{"formula": "Al10Sb5PAs4", "sg": "P1", "case": "neutral P-on-As antisite (site 4 of 4), 40-atom cell", "xc": "DFT-PBEsol", "calculated widest DOS gap near the Fermi level EF [eV]": 0.941, "calculated ε(lowest unoccupied) − ε(highest occupied) [eV]": 0.941}
{"formula": "TlBiTe₂", "sg": "R-3m, rhombohedral", "case": "substitutional cadmium on the thallium site (CdTl), 1 in 7", "xc": "rVV10", "calculated widest DOS gap near the Fermi level EF [eV]": 0.339, "calculated ε(lowest unoccupied) − ε(highest occupied) [eV]": 0.000}
{"formula": "orthorhombic Sb2Se3", "sg": "Pnma", "case": "neutral Se vacancy (2-fold site), 40-atom cell", "expt.": "undoped Sb2Se3 (orthorhombic, Pnma): band gap = 1.2 eV (0 K, approximate)", "xc": "PBE0", "calculated widest DOS gap near the Fermi level EF [eV]": 1.160, "calculated ε(lowest unoccupied) − ε(highest occupied) [eV]": 1.160}
{"formula": "YSc2In2N5", "sg": "R-3m", "xc": "DFT-PBE", "calculated widest DOS gap near the Fermi level EF [eV]": 1.327, "calculated ε(lowest unoccupied) − ε(highest occupied) [eV]": 1.327}